HSE06@PBE run on Ga4AlAs5 [Imm2], (100) surface, 6.0 Å film finished: calculated bandgap = 0.9 eV [experimental value: Al0.2Ga0.8As (alloy, F-43m): band gap = 1.7 eV (film, host layers of quantum well solar cell)]
DFT-LDA run on Zn2SiO4-II, neutral interstitial H atom, simulation box of 28 atoms (remark: doubtful) finished: total magnetic moment per cell = 0.001 μB, maximum spin magnetic moment on a single atom = 0.000 μB
GGA-PBEsol run on PdTe2 [P-3m1] finished: lattice parameter a = 4.035 angstrom, unit cell dimension c = 5.087 angstrom [experimental value: a = 4.037, c = 5.132 Å (merenskyite)]
GGA-PBE run on TaSiC2 [P3m1], neutral C monovacancy (next to 4 Ta), 32-atom supercell, referenced to the pure elements finished: E_f = 0.7 eV